First-principles data

With r²SCAN+rVV10, we obtain for a surface Cu atom (bonded to 9 Cu, and to Mo of the adsorbate; 0.1 Å below the adsorbate-free surface's top heavy atom) beside reacted MoOCl4 (split into Cl3MoO (on Cu) and Cl (on Cu)) on pristine Cu(111) (areal coverage of 1.14 per square nanometer) (remark: other products may be lower) a shortest bond length Cu-Cu of 2.42 Å, a longest bond length Cu-Cu of 2.59 Å and a bond length Cu-Mo (to the adsorbate) of 2.49 Å.